DFT results

When Hf3SiC [Pm-3m] is calculated with AM05, the mean atomic volume is 17 Å3/atom. When HfZrTi2S8 [P3m1] is calculated with HISS, the calculated smallest valence-to-conduction band gap at the same k-point is 1.632 eV. We ran PBEsol+DMFT on TiMnTe4 [P-3m1] ([11-20], [0001] shear strain component = +0.75%) and found that its highest long-lived on-site d-electron moment in the paramagnetic (PM) phase is 3.090 Bohr magnetons and its largest instantaneous d-shell magnetic moment is 3.324 Bohr magnetons. We ran DFT-PBEsol on LuTaC2 [R-3m] and found that its electrical resistivity at 300 K is 21 μΩ·cm. We ran r²SCAN+rVV10 on ScNb2B6 [P6/mmm] and found that its density of states N(E) averaged over approximately EF ± 0.2 eV is 0.205 states/eV per atom. We ran PBEsol+SOC on Mn5Pd [P4/mmm] (remark: doubtful) and found that its density of states N(E) averaged over approximately EF ± 0.2 eV is 1.326 states/eV per atom, its largest single-site spin moment (m_max) is 2.032 Bohr magnetons and its max. abs. orbital moment on a single atom is 0.017 Bohr magnetons. When HfZrN2O [I4mm] is calculated with DFT-PBEsol, the elastic stiffness constant C33 is 277.8 GPa, the elastic stiffness constant C44 is 18.71 GPa, the Poisson's ratio νH in the Hill approximation is 0.384, the polycrystalline longitudinal sound velocity is 5.997 km s⁻¹, the isotropic aggregate VS is 2.603 km s⁻¹ and the Debye temperature from elastic constants is 338.4 K. We ran PET-OMAD-S (machine-learned potential) on Ta2Mo3VC3 [P3m1] and found that its elastic stiffness constant C44 is 80.48 GPa, its Poisson's ratio νH in the Hill approximation is 0.311, its polycrystalline longitudinal sound velocity is 5.950 km s⁻¹, its isotropic aggregate VS is 3.119 km s⁻¹ and its Debye temperature from elastic constants is 448.3 K. When ScNiMg [P-62m] is calculated with r²SCAN+rVV10, the mean atomic volume is 17 Å3/atom. We ran DFT-r2SCAN on SrMgPdGe2 [I-4m2] and found that its E_form is -0.6 eV per atom. When Ga5AlN6 [Cmmm] is calculated with DD-RSH-CAM, the calculated Eg is 2.6 eV. When ZrNiSn [P63mc] (constrained to the ZrPdSn lattice) is calculated with DFT-r2SCAN, the average nearest-neighbor distance ⟨dNN⟩ is 2.687 angstrom and the average distance from the Ni site to its 7 nearest neighbors is 2.728 angstrom.